crystal & case & theory & remark & Zn 1s binding energy shift without final-state effects, relative to the Zn average in the defect-free film [eV] & initial-state zinc 1s core-electron binding energy minus that of the same atom without the defect [eV] \\
\hline
amorphous Ga-Zn oxide (Ga:Zn = 1:5) & Zn atom (bonded to 4 O; 3.60 Å from the defect) at interstitial H (charge -1; as H on metal; nearest metals Zn at 1.7 Å, Zn at 1.7 Å, Ga at 2.9 Å, Zn at 3.2 Å and Zn at 3.2 Å) & r²SCAN & not checked against measurements; a learned potential made the glass; usually not the lowest form at this charge; without the cell's charged background, about 0.2 eV higher per unit of positive charge; with the core hole its sign may differ & -0.57 & -0.02 \\
amorphous InGaZnO_x (In/Ga/Zn molar ratio 1/4/1) & Zn atom (with a share of the trapped electrons; neighbours O at 1.96 and 2.06 Å; H at 2.23 Å; nearest metal Ga at 2.41 Å; 1.56 Å from the defect) at an O vacancy holding one H (charge -1; as H on metal; the missing O was bonded to 2 Ga and 1 Zn; nearest metals Zn at 1.6 Å, Ga at 1.7 Å, Ga at 1.9 Å, Ga at 3.2 Å and Ga at 3.2 Å) & r²SCAN & not checked against measurements; a learned potential made the glass; metals trap two of the electrons, and in HSE06 such forms are almost never as stable as charge +1; without the cell's charged background, about 0.2 eV higher per unit of positive charge; with the core hole its sign may differ & 0.97 & 0.72 \\
a-In-Zn-O (cation ratio In:Zn = 1:3) & Zn atom (bonded to 3 O; 3.48 Å from the defect) at an O vacancy holding one H (charge +1; as H on metal; the missing O was bonded to 1 In and 3 Zn; nearest metals Zn at 2.0 Å, Zn at 2.1 Å, In at 2.4 Å, Zn at 2.8 Å and Zn at 3.4 Å) & r²SCAN & not checked against measurements; a learned potential made the glass; without the cell's charged background, about 0.2 eV higher per unit of positive charge; with the core hole its sign may differ & 0.99 & 0.05 \\
a-In-Zn-O (cation ratio In:Zn = 1:2) & Zn atom (bonded to 4 O; 2.45 Å from the defect) at interstitial H (charge -1; as a hydroxyl; nearest metals Zn at 2.5 Å, Zn at 2.6 Å, Zn at 2.6 Å, In at 2.7 Å and In at 2.7 Å) & r²SCAN & not checked against measurements; a learned potential made the glass; it may ionize in a larger cell; metals trap two of the electrons, and in HSE06 such forms are almost never as stable as charge +1; includes a lasting rearrangement of the glass; without the cell's charged background, about 0.2 eV higher per unit of positive charge; with the core hole its sign may differ & -0.10 & -0.27 \\
amorphous In-Ga-Zn oxide (In:Ga:Zn = 2:1:2) & Zn atom (bonded to 4 O; 3.64 Å from the defect) at an O vacancy with one H 3.5 Å away (charge -1; as H on metal; the missing O was bonded to 1 In, 1 Ga and 1 Zn; the metals nearest to the vacant site are Zn at 1.7 Å, In at 1.9 Å, In at 2.4 Å, Zn at 3.3 Å and In at 3.4 Å) & r²SCAN & not checked against measurements; a learned potential made the glass; it may ionize in a larger cell; metals trap two of the electrons, and in HSE06 such forms are almost never as stable as charge +1; without the cell's charged background, about 0.2 eV higher per unit of positive charge; with the core hole its sign may differ & -0.40 & -0.01 \\
a-In-Zn-O (cation ratio In:Zn = 2:1) & Zn atom (bonded to 5 O; to 4 O without the defect; 2.52 Å from the defect) at interstitial H (charge +1; as a hydroxyl; nearest metals Zn at 2.4 Å, In at 2.5 Å, Zn at 2.5 Å, In at 2.9 Å and Zn at 3.1 Å) & r²SCAN & not checked against measurements; a learned potential made the glass; without the cell's charged background, about 0.2 eV higher per unit of positive charge; with the core hole its sign may differ & -0.12 & 0.34 \\
a-Ga-Zn-O (cation ratio Ga:Zn = 2:1) & Zn atom (bonded to 5 O; 3.75 Å from the defect) at interstitial H (charge -1; as H on metal; nearest metals Ga at 1.7 Å, Ga at 1.8 Å, Zn at 2.7 Å, Zn at 3.0 Å and Ga at 3.1 Å) & r²SCAN & not checked against measurements; a learned potential made the glass; usually not the lowest form at this charge; without the cell's charged background, about 0.2 eV higher per unit of positive charge; with the core hole its sign may differ & -0.48 & -0.36 \\
a-Ga-Zn-O (cation ratio Ga:Zn = 1:2) & Zn atom (bonded to 3 O; to 4 O without the defect; 2.80 Å from the defect) at an O vacancy holding two H (charge +2; as one H on metal and a hydroxyl; the missing O was bonded to 1 Ga and 3 Zn; nearest metals Ga at 1.7 Å, Zn at 2.3 Å, Zn at 2.8 Å, Zn at 3.0 Å and Zn at 3.4 Å) & r²SCAN & not checked against measurements; a learned potential made the glass; without the cell's charged background, about 0.2 eV higher per unit of positive charge; with the core hole its sign may differ & 0.85 & 0.87 \\
amorphous Ga-Zn oxide (Ga:Zn = 1:1) & Zn atom (bonded to 4 O; 3.94 Å from the defect) at interstitial H (charge +1; as a hydroxyl; nearest metals Ga at 2.4 Å, Zn at 2.4 Å, Ga at 2.7 Å, Ga at 2.7 Å and Zn at 2.9 Å) & r²SCAN & not checked against measurements; a learned potential made the glass; includes a lasting rearrangement of the glass; without the cell's charged background, about 0.2 eV higher per unit of positive charge; with the core hole its sign may differ & -0.15 & 0.02 \\
amorphous InGaZnO_x (In/Ga/Zn molar ratio 5/1/3) & Zn atom (bonded to 4 O; 3.01 Å from the defect) at interstitial H (charge -1; as a hydroxyl; nearest metals Zn at 2.3 Å, In at 2.6 Å, Ga at 2.8 Å, In at 2.9 Å and Zn at 3.0 Å) & r²SCAN & not checked against measurements; a learned potential made the glass; it may ionize in a larger cell; metals trap two of the electrons, and in HSE06 such forms are almost never as stable as charge +1; without the cell's charged background, about 0.2 eV higher per unit of positive charge; with the core hole its sign may differ & 0.15 & 0.12 \\
amorphous In-Ga-Zn oxide (In:Ga:Zn = 5:1:6) & Zn atom (bonded to 4 O; 3.77 Å from the defect) at an O vacancy holding two H (charge +2; as one H on metal and a hydroxyl; the missing O was bonded to 4 Zn; nearest metals Zn at 1.9 Å, Zn at 1.9 Å, Zn at 2.0 Å, Zn at 2.0 Å and Ga at 3.6 Å) & r²SCAN & not checked against measurements; a learned potential made the glass; without the cell's charged background, about 0.2 eV higher per unit of positive charge; with the core hole its sign may differ & -0.28 & -0.04 \\
amorphous InGaZnO_x (In/Ga/Zn molar ratio 1/3/2) & Zn atom (bonded to 5 O; 3.61 Å from the defect) at interstitial H (charge -1; as a hydroxyl; nearest metals Zn at 2.3 Å, Zn at 2.4 Å, Ga at 2.6 Å, In at 2.6 Å and In at 3.0 Å) & r²SCAN & not checked against measurements; a learned potential made the glass; metals trap two of the electrons, and in HSE06 such forms are almost never as stable as charge +1; without the cell's charged background, about 0.2 eV higher per unit of positive charge; with the core hole its sign may differ & -0.17 & 0.05 \\
amorphous Ga-Zn oxide (Ga:Zn = 5:1) & Zn atom (bonded to 3 O and 1 H; to 4 O without the defect; 1.79 Å from the defect) at an O vacancy with one H 2.2 Å away (charge -1; as H on metal; the missing O was bonded to 2 Ga and 1 Zn; the metals nearest to the vacant site are Ga at 1.6 Å, Ga at 1.7 Å, Zn at 2.4 Å, Ga at 3.0 Å and Ga at 3.1 Å) & r²SCAN & not checked against measurements; a learned potential made the glass; metals trap two of the electrons; without the cell's charged background, about 0.2 eV higher per unit of positive charge; with the core hole its sign may differ & 0.76 & 0.49 \\
amorphous In-Ga-Zn oxide (In:Ga:Zn = 2:1:3) & Zn atom (bonded to 4 O; 3.03 Å from the defect) at interstitial H (charge +1; as a hydroxyl; nearest metals In at 2.5 Å, In at 2.6 Å, Ga at 2.6 Å, Zn at 2.7 Å and In at 2.7 Å) & r²SCAN & not checked against measurements; a learned potential made the glass; without the cell's charged background, about 0.2 eV higher per unit of positive charge; with the core hole its sign may differ & 0.30 & 0.03 \\
amorphous InGaZnO_x (In/Ga/Zn molar ratio 3/1/1) & Zn atom (neighbours O at 1.96, 1.99, 2.04 and 2.43 Å; H at 1.60 Å; nearest metal Ga at 2.91 Å; 1.6 Å from the defect) at an O vacancy holding one H (charge -1; as H on metal; the missing O was bonded to 2 In and 2 Zn; nearest metals Zn at 1.7 Å, Zn at 1.9 Å, In at 2.4 Å, Zn at 2.5 Å and Ga at 3.2 Å) & r²SCAN & not checked against measurements; a learned potential made the glass; it may ionize in a larger cell; metals trap two of the electrons, and in HSE06 such forms are almost never as stable as charge +1; includes a lasting rearrangement of the glass; without the cell's charged background, about 0.2 eV higher per unit of positive charge; with the core hole its sign may differ & 0.37 & 0.77 \\
a-In-Zn-O (cation ratio In:Zn = 1:5) & Zn atom (neighbours O at 1.97, 2.01, 2.02 and 2.02 Å; nearest metal Zn at 2.93 Å; 2.94 Å from the defect) at interstitial H (charge +1; as a hydroxyl; nearest metals Zn at 2.3 Å, Zn at 2.4 Å, Zn at 2.5 Å, Zn at 2.5 Å and Zn at 2.8 Å) & r²SCAN & not checked against measurements; a learned potential made the glass; without the cell's charged background, about 0.2 eV higher per unit of positive charge; with the core hole its sign may differ & 0.10 & 0.27 \\
amorphous In-Ga-Zn oxide (In:Ga:Zn = 10:1:1) & Zn atom (bonded to 4 O; 3.78 Å from the defect) at an O vacancy with one H 2.5 Å away (charge -1; as H on metal; the missing O was bonded to 3 In and 1 Ga; the metals nearest to the vacant site are Ga at 1.6 Å, In at 2.1 Å, In at 2.2 Å, In at 2.4 Å and In at 3.6 Å) & r²SCAN & not checked against measurements; a learned potential made the glass; the structure isn't a minimum in HSE06; metals trap two of the electrons, and in HSE06 such forms are almost never as stable as charge +1; without the cell's charged background, about 0.2 eV higher per unit of positive charge; with the core hole its sign may differ & 0.12 & -0.22 \\
amorphous InGaZnO_x (In/Ga/Zn molar ratio 1/3/6) & Zn atom (bonded to 4 O; to 5 O without the defect; 2.43 Å from the defect) at an O vacancy (charge 0; the missing O was bonded to 3 In and 1 Zn; nearest metals In at 2.0 Å, Zn at 2.4 Å, In at 2.5 Å, In at 2.5 Å and In at 3.0 Å) & r²SCAN & not checked against measurements; a learned potential made the glass; it may ionize in a larger cell; with the core hole its sign may differ & 0.51 & 0.30 \\
a-In-Zn-O (cation ratio In:Zn = 1:1) & Zn atom (bonded to 6 O; 3.74 Å from the defect) at an O vacancy with one H 2.3 Å away (charge -1; as H on metal; the missing O was bonded to 1 In and 3 Zn; the metals nearest to the vacant site are In at 1.9 Å, Zn at 2.0 Å, Zn at 2.2 Å, Zn at 2.2 Å and In at 3.0 Å) & r²SCAN & not checked against measurements; a learned potential made the glass; it may ionize in a larger cell; metals trap two of the electrons, and in HSE06 such forms are almost never as stable as charge +1; without the cell's charged background, about 0.2 eV higher per unit of positive charge; with the core hole its sign may differ & -0.42 & 0.07 \\
amorphous In-Zn oxide (In:Zn = 5:1) & Zn atom (bonded to 4 O; 2.55 Å from the defect) at interstitial H (charge -1; as a hydroxyl; nearest metals Zn at 2.5 Å, Zn at 2.7 Å, In at 2.8 Å, In at 2.8 Å and In at 2.9 Å) & r²SCAN & not checked against measurements; a learned potential made the glass; it may ionize in a larger cell; metals trap two of the electrons, and in HSE06 such forms are almost never as stable as charge +1; without the cell's charged background, about 0.2 eV higher per unit of positive charge; with the core hole its sign may differ & 0.28 & 0.12 \\
amorphous InGaZnO4 (cooled at 3 K/ps) & Zn atom (bonded to 4 O; 2.63 Å from the defect) at interstitial H (charge -1; as a hydroxyl; nearest metals Ga at 2.4 Å, Ga at 2.4 Å, Zn at 2.6 Å, Ga at 3.2 Å and Ga at 3.3 Å) & r²SCAN & not checked against measurements; a learned potential made the glass; it may ionize in a larger cell; metals trap two of the electrons, and in HSE06 such forms are almost never as stable as charge +1; without the cell's charged background, about 0.2 eV higher per unit of positive charge; with the core hole its sign may differ & -0.10 & 0.15 \\
amorphous InGaZnO_x (In/Ga/Zn molar ratio 1/1/4) & Zn atom (bonded to 4 O; 3.61 Å from the defect) at an O vacancy with one H 2.1 Å away (charge -1; as H on metal; the missing O was bonded to 1 Ga and 2 Zn; the metals nearest to the vacant site are Ga at 1.5 Å, Zn at 1.6 Å, Zn at 1.9 Å, Ga at 3.3 Å and Zn at 3.4 Å) & r²SCAN & not checked against measurements; a learned potential made the glass; it may ionize in a larger cell; metals trap two of the electrons, and in HSE06 such forms are almost never as stable as charge +1; without the cell's charged background, about 0.2 eV higher per unit of positive charge; with the core hole its sign may differ & -0.31 & -0.04 \\
amorphous InGaZnO_x (In/Ga/Zn molar ratio 1/2/1) & Zn atom (bonded to 3 O and 1 H; to 4 O without the defect; 1.73 Å from the defect) at an O vacancy holding one H (charge -1; as H on metal; the missing O was bonded to 1 In and 2 Zn; nearest metals Zn at 1.7 Å, Zn at 1.9 Å, In at 2.3 Å, Ga at 3.3 Å and Ga at 3.7 Å) & r²SCAN & not checked against measurements; a learned potential made the glass; metals trap two of the electrons, and in HSE06 such forms are almost never as stable as charge +1; without the cell's charged background, about 0.2 eV higher per unit of positive charge; with the core hole its sign may differ & 0.98 & 0.98 \\
amorphous InGaZnO_x (In/Ga/Zn molar ratio 1/1/2) & Zn atom (bonded to 4 O; 3.84 Å from the defect) at an O vacancy holding two H (charge 0; as two H on metals; the missing O was bonded to 1 In, 1 Ga and 2 Zn; nearest metals In at 2.1 Å, Zn at 2.1 Å, Zn at 2.1 Å, Ga at 2.5 Å and Zn at 3.4 Å) & r²SCAN & not checked against measurements; a learned potential made the glass; with the core hole its sign may differ & -0.25 & 0.19 \\
amorphous InGaZnO_x (In/Ga/Zn molar ratio 2/3/1) & Zn atom (bonded to 5 O; 2.94 Å from the defect) at an O vacancy (charge 0; the missing O was bonded to 2 In and 2 Ga; nearest metals Ga at 1.6 Å, In at 1.8 Å, In at 2.5 Å, Ga at 2.8 Å and Zn at 2.9 Å) & r²SCAN & not checked against measurements; a learned potential made the glass; with the core hole its sign may differ & 0.25 & 0.10 \\